Li2HfF6 in P-31m by r²SCAN => magnetic moment 0.00 μ_B/atom